Simulation summary

Ta₂Bi₄O₁₁ in P1̄ by HSE06 -> theoretical energy gap 4.1 eV
LaPTe in Pnma by HSE06 -> theoretical energy gap 1.0 eV
VNaF₆ in C2/m by HSE06 -> theoretical energy gap 5.1 eV
CsNpSnSe3 in P21/m by HSE06 -> theoretical energy gap 1.2 eV
Tl4PuO5 in I4/m by HSE06 -> theoretical energy gap 1.8 eV
SnSr₂SbP in P2₁/m by HSE06 -> theoretical energy gap 0.9 eV
BaSi₂P₂ in P4₂mc by HSE06 -> theoretical energy gap 1.3 eV
Ac₂BrF₅ in Immm by HSE06 -> theoretical energy gap 6.7 eV
CsAsCl₆ in C2/c by HSE06 -> theoretical energy gap 2.6 eV
Sc₄GeTe₃ in I4/mmm by HSE06 -> theoretical energy gap 0.0 eV
Ag6AuIn in P4/mmm by r2SCAN -> theoretical energy gap 0.0 eV
Sn₃Ru₄Hf in I4/mmm by HSE06 -> theoretical energy gap 0.0 eV
FeMn₂Ge₃ in Cmmm by HSE06 -> theoretical energy gap 0.0 eV
matlockite-type lead bromofluoride by HSE06 -> theoretical energy gap 3.5 eV
RbHgIrF6 in P312 by r2SCAN -> theoretical energy gap 1.1 eV
Mg2B2O5 in P-1 by GW (G0W0@r²SCAN) -> theoretical energy gap 8.8 eV
C26H22N6S8 in P-1 by r²SCAN+rVV10 -> theoretical energy gap 0.0 eV
GeNb₃Se₆ in P6₃/mcm by HSE06 -> theoretical energy gap 0.0 eV
InYBa₂O₅ in Cmc2₁ by HSE06 -> theoretical energy gap 4.0 eV
La2ZnGe3 in Fmmm by r2SCAN -> theoretical energy gap 0.0 eV
SrCu7O12 in Im-3 by HSE06 -> theoretical energy gap 0.0 eV
TiLaTe₃ in C2/m by r²SCAN+rVV10 -> theoretical energy gap 0.0 eV
brownmillerite-type Cr₂Ca₂O₅ by HSE06 -> theoretical energy gap 2.5 eV
Al₇Mg₁₂Ca₂ in P3̄ by r2SCAN -> theoretical energy gap 0.0 eV